Computed values

With DFT (PBE), we obtain for rock-salt iron mononitride (fixed VN cell) a density of states within about 0.2 eV of the Fermi level of 1.178 states/eV per atom, a mean Fermi velocity of 3.251 10⁵ m/s, a spin polarisation near the Fermi level of -49.38 % and a largest spin moment on one atom of 2.297 μB.

Calculations on a nanosheet of WSSe (uniaxial strain of +1% in the sheet plane, transverse to the shortest primitive vector) with Stillinger-Weber (force field) (remark: without LO-TO splitting) yield a highest zone-center phonon frequency of 461 cm⁻¹.

With DFT (PBE), we obtain for rhombohedral NaMoO3 (R-3c, No. 167) (R-3c symmetry prior to optimization) (remark: doubtful: it includes the strain energy of another functional's geometry) a formation energy of -2.02 eV per atom.

With optB88-vdW, we obtain for monoclinic PdCo2NiO4 (P2/m, No. 10) (-2.25% (100) biaxial strain) a calculated band gap of 0.00 eV.

Calculations on a nanosheet of BiSbTe3 (uniaxial strain of +1.5% in the sheet plane, transverse to the shortest primitive vector) with TPSS yield a calculated smallest direct gap of 1.017 eV.

With PBEsol+D3(BJ), we obtain for InGaAl2N4 (P1) (remark: doubtful: it includes the strain energy of another functional's geometry) an energy relative to the I-4 order of 4.545 meV/atom.

Calculations on tetragonal Pb2ZrTaO6 (P4/mmm, No. 123) with DFT (r2SCAN) yield a lattice constant a of 5.821 Å, a lattice constant c of 4.108 Å, a density of 9.336 g/cm³, a mean distance to the nearest neighbour of 2.197 Å, a shortest distance from Ta to its first shell of neighbours of 1.998 Å and a longest distance from Ta to its first shell of neighbours of 2.054 Å.

Calculations on tetragonal tin (P4/nmm, No. 129) (under uniaxial strain of -1% in the [001] direction) with DFT (PBEsol) yield a mean transverse strain of 6.143 %.

Calculations on rhombohedral Ag3Cu2CoSn2 (R3m, No. 160) with DFT (PBE) yield a density of states within about 0.2 eV of the Fermi level of 0.552 states/eV per atom, a spin polarisation near the Fermi level of -51.78 % and a largest spin moment on one atom of 1.463 μB.

With DFT (PBEsol), we obtain for monoclinic In2SbBi (P2_1/m, No. 11) a volume of 28.4 Å³ per atom.

With GFN1-xTB (tight binding), we obtain for monoclinic molybdenum sulfide selenide (C2/m, No. 12) (-2% (100) biaxial strain) (remark: doubtful: it relaxed to a cell whose proportions differ from the given one's by over 8%) a volume of 18.4 Å³ per atom.

Calculations on a nanosheet of ZnGeCl6 with PET-MAD-S 1.6 (machine-learned potential) yield a formation energy of -1.08 eV per atom.